- H2 adsorbed on the bare (0001) facet of Ti, molecular adsorption, coverage 0.84 nm⁻²: r2SCAN+rVV10 (remark: the slab's magnetism is unchecked; the slab's magnetism is probably much exaggerated; at best metastable, as a reacted form is lower in r2SCAN+rVV10) deformation energy of the surface 0.04 eV, distortion energy of the adsorbate, E_dist,ads 0.18 eV, interaction energy of the deformed adsorbate and surface -0.39 eV, dispersion component of the adsorption energy from the nonlocal correlation functional -0.06 eV, ΔZPE of adsorption 0.06 eV, highest harmonic wavenumber of the adsorbate 2623 cm^-1
- SO2 adsorbed on a bare RuAl(110) slab, molecular adsorption, coverage 1.00 nm⁻²: r2SCAN+rVV10 deformation energy of the surface 0.28 eV, distortion energy of the adsorbate, E_dist,ads 0.53 eV, interaction energy of the deformed adsorbate and surface -3.40 eV, dispersion component of the adsorption energy from the nonlocal correlation functional -0.27 eV, ΔZPE of adsorption 0.05 eV, highest harmonic wavenumber of the adsorbate 1207 cm^-1
- atomic H adsorbed on amorphous Al2O3 with 7.2 F per nm², coverage 0.90 per nm²: r2SCAN+rVV10 (remark: one small patch, and a learned potential made the glass; the surface is metastable, as it has a lower form) deformation energy of the surface 1.80 eV, interaction energy of the deformed adsorbate and surface -2.68 eV, dispersion component of the adsorption energy from the nonlocal correlation functional -0.05 eV, ΔZPE of adsorption 0.31 eV, highest harmonic wavenumber of the adsorbate 3218 cm^-1
- (benzene)(1,3-cyclohexadiene)ruthenium adsorbed on hydroxylated anatase TiO2(001), with 4.7 terminal OH per nm², molecular adsorption, coverage 0.78 nm⁻²: r2SCAN+rVV10 (remark: the real surface's reconstruction is left out) deformation energy of the surface 0.12 eV, distortion energy of the adsorbate, E_dist,ads 0.04 eV, interaction energy of the deformed adsorbate and surface -1.01 eV, dispersion component of the adsorption energy from the nonlocal correlation functional -0.45 eV
- MoO2Cl2/NiSi(010) adsorption system, bare substrate, Pnma axes with b < a and b < c, molecular adsorption, coverage 0.89 nm⁻²: r2SCAN+rVV10 (remark: the thin slab distorts; the surface is metastable, as it has a lower form) deformation energy of the surface 0.66 eV, distortion energy of the adsorbate, E_dist,ads 5.98 eV, interaction energy of the deformed adsorbate and surface -10.61 eV, dispersion component of the adsorption energy from the nonlocal correlation functional -0.60 eV, ΔZPE of adsorption 0.03 eV, highest harmonic wavenumber of the adsorbate 798 cm^-1
- ZnEt2 adsorbed on bare cubic TaN(100), distorted, molecular adsorption, coverage 0.65 nm⁻²: r2SCAN+rVV10 (remark: the thin slab distorts; the surface is metastable, as it has a lower form) deformation energy of the surface 0.22 eV, distortion energy of the adsorbate, E_dist,ads 0.59 eV, interaction energy of the deformed adsorbate and surface -2.32 eV, dispersion component of the adsorption energy from the nonlocal correlation functional -0.63 eV
- AlEt3 adsorbed on amorphous Si3N4 with 4.3 NH2 and 4.3 NH per nm², molecular adsorption, coverage 0.86 nm⁻²: r2SCAN+rVV10 (remark: one small patch, and a learned potential made the glass; the surface is metastable, as it has a lower form) deformation energy of the surface 0.37 eV, distortion energy of the adsorbate, E_dist,ads 0.47 eV, interaction energy of the deformed adsorbate and surface -2.62 eV, dispersion component of the adsorption energy from the nonlocal correlation functional -0.52 eV
- aniline adsorbed on bare AlN(10-10), molecular adsorption, coverage 1.08 nm⁻²: r2SCAN+rVV10 deformation energy of the surface 0.22 eV, distortion energy of the adsorbate, E_dist,ads 0.10 eV, interaction energy of the deformed adsorbate and surface -2.64 eV, dispersion component of the adsorption energy from the nonlocal correlation functional -0.46 eV
- SiH4 on the α-cristobalite SiO2(101) facet with 4.9 Si–CH3 moieties per nm², molecular adsorption, coverage 0.61 nm⁻²: r2SCAN+rVV10 deformation energy of the surface 0.01 eV, distortion energy of the adsorbate, E_dist,ads 0.00 eV, interaction energy of the deformed adsorbate and surface -0.17 eV, dispersion component of the adsorption energy from the nonlocal correlation functional -0.13 eV, ΔZPE of adsorption 0.04 eV, highest harmonic wavenumber of the adsorbate 2245 cm^-1
- freestanding WSe2 monolayer with adsorbed CO, molecular adsorption, coverage 0.66 nm⁻²: r2SCAN+rVV10 deformation energy of the surface 0.00 eV, distortion energy of the adsorbate, E_dist,ads 0.00 eV, interaction energy of the deformed adsorbate and surface -0.11 eV, dispersion component of the adsorption energy from the nonlocal correlation functional -0.08 eV, ΔZPE of adsorption 0.01 eV, highest harmonic wavenumber of the adsorbate 2184 cm^-1
- pyridine adsorbed on bare InP(110), coverage 0.68 per nm², intact: r2SCAN+rVV10 deformation energy of the surface 0.10 eV, distortion energy of the adsorbate, E_dist,ads 0.02 eV, interaction energy of the deformed adsorbate and surface -1.42 eV, dispersion component of the adsorption energy from the nonlocal correlation functional -0.29 eV
- GeH4 adsorbed on bare rutile SnO2(110), coverage 0.78 per nm², intact: r2SCAN+rVV10 (remark: at best metastable, as a reacted form is lower in r2SCAN+rVV10) deformation energy of the surface 0.08 eV, distortion energy of the adsorbate, E_dist,ads 0.10 eV, interaction energy of the deformed adsorbate and surface -0.84 eV, dispersion component of the adsorption energy from the nonlocal correlation functional -0.21 eV, ΔZPE of adsorption 0.04 eV, highest harmonic wavenumber of the adsorbate 2229 cm^-1